Computed values

Hf₃NbAl₂(112̄0) surface (P3̄m1, #164), slab thickness = 9.5 Å; vdW-DF-cx; work function 4.04 eV